{"compound": "LaWRe", "space_group": "Imma", "method": "r²SCAN", "magnetic moment per atom [μB per atom]": 0.00}
{"compound": "Nb6PtCd", "space_group": "Pm-3", "method": "anisotropic Eliashberg theory in PBEsol", "superconducting critical temperature T_c (anisotropic Migdal–Eliashberg) [K]": 15.7}
{"compound": "LiSb2Te", "space_group": "P-3m1", "method": "r²SCAN", "magnetic moment per atom [μB per atom]": 0.00}
{"compound": "BiCrS3", "space_group": "R3c", "method": "r2SCAN+rVV10", "maximum eigenvalue of the hole effective-mass tensor [m0]": 0.87, "energy separation to the next band at the valence band maximum [eV]": 0.54, "smallest splitting between the lowest and next conduction bands near the conduction band minimum [eV]": 0.00, "minimum energy spacing between the highest and second-highest valence bands near the band edge [eV]": 0.39}
{"compound": "CsLuO2", "space_group": "P63mc", "method": "r²SCAN", "E_form [eV per atom]": -2.83}
{"compound": "Sr4AlSi7", "space_group": "R3", "method": "r²SCAN", "Fermi velocity (RMS average) [10⁵ m/s]": 4.22}
{"compound": "ScSbO4", "space_group": "Cmmm", "system": "temperature: 300", "method": "Boltzmann equation in PET-MAD, on a structure that the potential relaxed and DFT didn't", "average lattice thermal conductivity at 300 K from the Boltzmann transport equation with a machine-learned potential [W m⁻¹ K⁻¹]": 32.40, "largest eigenvalue of the κ_l tensor at 300 K (MLIP + BTE) [W m⁻¹ K⁻¹]": 49.17, "lattice thermal conductivity along the least conductive direction at 300 K (BTE, machine-learned potential) [W m⁻¹ K⁻¹]": 18.37, "ratio of maximum to minimum directional lattice thermal conductivity at 300 K from the Boltzmann transport equation with a machine learning interatomic potential": 2.68, "κ_L,avg (300 K, isotopically pure, BTE, MLIP) [W m⁻¹ K⁻¹]": 32.59, "mode-averaged relative phonon linewidth ⟨Γ/ω⟩ (MLFF + BTE, 300 K) [%]": 1.0}
{"compound": "MgZnGa", "space_group": "P4/nmm", "method": "PBEsol", "mean atomic volume [Å³/atom]": 17.6}